When MgO in Fm-3m (+1.6% uniaxial strain along [110], other dimensions held) is calculated with r2SCAN, the strain energy is 2.572 meV atom⁻¹ and the tension-positive uniaxial stress is 5.464 GPa.
We ran r2SCAN on Bi1 In2 Te1 in R-3m (remark: without LO-TO splitting) and found that its highest Γ-point phonon frequency is 113 cm⁻¹.
We ran SevenNet-l3i5+D3(BJ) (machine-learned potential) on Bi2 Ca1 S4 in R-3m and found that its formation energy per atom is -0.99 eV atom⁻¹.
When As4 Se3 Te3 in Cm (at the lattice parameters of Sb<sub>4</sub>Se<sub>3</sub>Te<sub>3</sub>) is calculated with HSE06+D3, the theoretical electronic band gap is 0.53 eV. As measured, unstrained As2Se1.5Te1.5 (alloy, amorphous) has an optical gap of 0.94 eV (optical absorption edge).
We ran LDA on K1 Na1 Rb1 Sb1 in F-43m and found that its softest optical mode frequency at q = 0 (negative if unstable) is 69.83 cm⁻¹.
When La3In2Ga in P-3m1 (+1.5% uniaxial strain along [11-20]) is calculated with LDA, the D(E) averaged from about 0.2 eV below to about 0.2 eV above E<sub>F</sub> is 0.679 states/eV per atom.
We ran PBEsol on CdIn2S2Se2 in C2 (remark: doubtful) and found that its ⟨ε<sub>∞</sub>⟩ is 7.162 and its polarization-averaged long-wavelength refractive index is 2.676.
We ran PET-OMAD-S (machine-learned potential) on As4 Ga1 In4 Sb1 in I-4m2 (biaxial ε<sub>∥</sub> = +1.5%, (001) plane) and found that its strain energy is 2.470 meV atom⁻¹ and its mean biaxial stress (tension positive) is 0.905 GPa.
When C3 Hf2 Nb1 in P-3m1 is calculated with PET-OMat-S (machine-learned potential), the elastic tensor component C<sub>44</sub> is 191.4 GPa, the ν<sub>VRH</sub> is 0.214, the longitudinal sound velocity v<sub>l</sub> (polycrystalline) is 6.567 km s⁻¹, the transverse elastic wave velocity in the polycrystal is 3.961 km s⁻¹ and the elastic Debye temperature θ<sub>D</sub> is 567.7 K.
We ran PBEsol on K2NaVO8 in I-42m and found that its volume per atom is 13.2 Å3/atom.
When Mg1 Mo1 Ti2 in P4/mmm is calculated with vdW-DF3-opt2, the theoretical electronic band gap is 0.00 eV.
We ran LDA on As1 B1 In3 Sb3 in Pm and found that its volume per atom is 27.7 Å3/atom.
We ran HISS on α-gallium oxide (-3.6% biaxial (10-10) strain at constant perpendicular cell length) and found that its theoretical electronic band gap is 6.67 eV. When unstrained Ga2O3 (α, corundum, R-3c) is measured, the band gap is 5.1 eV.
When Cd3 Mg1 S1 Te3 in Amm2 (at the lattice parameters of MgZn<sub>3</sub>STe<sub>3</sub>) is calculated with LAK, the theoretical E<sub>g</sub> (direct) is 1.603 eV.
We ran r2SCAN on TiTaAlC in P63mc and found that its volume per atom is 14.0 Å3/atom.
When Ba3CaP4As4 in Cm is calculated with HSE06, the D(E) averaged from about 0.4 eV below to about 0.4 eV above E<sub>F</sub> is 0.142 states/eV per atom.